Calculated properties

| Formula | System | Method | Remark | Result |
|---|---|---|---|---|
| gas-phase dissociative electron attachment e⁻ + GaMe2(SiMe3) → GaMe2⁻ + SiMe3 | - | B2GP-PLYP-D3(BJ)//ωB97X-D3(BJ) | not checked against measurements | minimum energy thermochemically required for the reaction at 0 K 2.02 eV |
| AbA/CaC/AcA-stacked 3-layer MoSe2 | stacking order: bottom → top, anions: uppercase | r2SCAN+rVV10 | not checked against measurements | per-interface interlayer cohesive energy 21.76 meV Å⁻²; change in electrostatic potential from the bottom vacuum to the top vacuum 49.4 mV; vertical 2D polarization (up is positive) 0.437 pC/m |
| gas-phase dissociation Al(vinyl)3 → Al(vinyl)2 + C2H3 | - | ωB97M-V//ωB97X-D3(BJ) | not checked against measurements | BDE(0 K) 4.05 eV |
| a-InGaZnO4 (low density, 4.75 g/cc) | O atom (bonded to 4 Zn at 1.84 to 2.08 Å), no defects, quench #3 | HSE06 on r2SCAN geometries | such values missed their lab check; a learned potential made the glass | oxygen-17 quadrupolar coupling C_Q 2.44 MHz |
| intermediate in the aqueous cleavage of the Si-O bond of Si(OH)2(O⁻)-OSiH3 (a cluster model of SiO2 in an alkali) by F⁻ | 3 further explicit waters, etchant at 1 mol/L, associative path; at this point: adduct | ωB97M-V/SMD//B3LYP-D4 | continuum solvation is poor at so high a charge | Si–O(leaving group) Wiberg bond index 0.52; intrinsic atomic orbital partial charge on the central silicon atom 1.85 e; intrinsic atomic orbital (IAO) charge of the departing oxygen -1.05 e; Si–F Wiberg index for the newly created bond 0.41 |
| reaction [Al(H2O)6]³⁺ + C5H7O2⁻ ⇌ [Al(C5H7O2)(H2O)4]²⁺ + 2 H2O in aqueous solution | ligand, in any protonation state: acetylacetonate | ωB97M-V/SMD//B3LYP-D4 with no outer waters | this method missed its lab check; the method's mean absolute error on like measurements is 8.1 log units | binding constant expressed as log10 K at 25 °C 24.6; ΔrG° at 25 °C -140.4 kJ mol⁻¹ |
| an extra F atom in amorphous WN | in one cell, at the highest saddle of the easiest endless path, with nearby atoms W 2.05, N 2.26, N 2.30, W 2.40, W 2.45 Å away | r²SCAN | a learned potential made the glass | imaginary vibrational frequency of F in the fixed host (lowest of three modes) 53 cm⁻¹; median of the three fluorine vibration frequencies in the frozen-host approximation 410 1/cm; highest of the three F vibrational frequencies with host atoms fixed 476 1/cm |
| gas-phase dissociative ionization e⁻ + MoPhF5 → MoPhF4 + F⁺ + 2 e⁻ | - | PBE0-D3(BJ)//ωB97X-D3(BJ) | not checked against measurements | minimum energy thermochemically required for the reaction at 0 K 20.35 eV |